Calculated properties

According to HISS, Cu1 Rb2 Se4 Ta1 (010) (space group Fddd, no. 70) (6.9 Å thick film) (remark: doubtful: it includes the strain energy of another functional's geometry) has a surface energy of 0.18 J/m2.

At the GAM level, Al2 La1 Sc2 (100) (space group P4/mbm, no. 127) (17.0 Å thick film) (remark: doubtful: it includes the strain energy of another functional's geometry) shows a surface energy of 1.74 J/m2.

According to vdW-DF-C09, Al1 Ir1 Lu1 (10-10) (space group P-62m, no. 189) (6.0 Å thick film) (remark: doubtful: it includes the strain energy of another functional's geometry) has a surface energy of 2.03 J/m2.

At the SevenNet-0 (machine-learned potential) level, Nb1 O6 Sc1 Sr2 (010) (space group P21/c, no. 14) (11.4 Å thick film) shows a surface energy of 1.01 J/m2.

At the PET-OMat-S (machine-learned potential) level, Fe1 Si2 Zr2 (100) (space group P4/mbm, no. 127) (12.3 Å thick film) shows a surface energy of 2.10 J/m2.

At the SevenNet-l3i5 (machine-learned potential) level, Hf2 Si2 W1 (100) (space group P4/mbm, no. 127) (13.2 Å thick film) shows a surface energy of 2.32 J/m2.

According to r²SCAN, Ni1 O3 Sr1 (001) (space group Pnma, no. 62) (10.7 Å thick film) has a surface energy of 0.98 J/m2.

According to vdW-DF-cx, Mn2 O6 Zn1 (10-11) (space group P-31m, no. 162) (11.9 Å thick film) (remark: doubtful: it includes the strain energy of another functional's geometry) has a surface energy of 0.76 J/m2.